DFT results

1. pyrochlore yttrium pyrogermanate: r2SCAN with independent particles and HSE06's gap Abbe number 49.9, spread of the absorption onset energy E_onset between polarisations 0.00 eV, high-frequency dielectric constant ε∞ in the independent-particle approximation 3.80, theoretical maximum solar cell efficiency for a film 500 nm thick 0.0 %, α(589 nm) 0.00 per μm
2. Zn₃SeS₂ in #9: an independent-particle absorption spectrum (r2SCAN+rVV10, shifted to G0W0's gap) Abbe number 19.8, photon energy at which the absorption coefficient reaches 1 μm⁻¹ 3.41 eV, long-wavelength birefringence in the independent-particle approximation 0.000, spread of the absorption onset energy E_onset between polarisations 0.04 eV, static refractive index in the independent-particle approximation 2.31, high-frequency dielectric constant ε∞ in the independent-particle approximation 5.34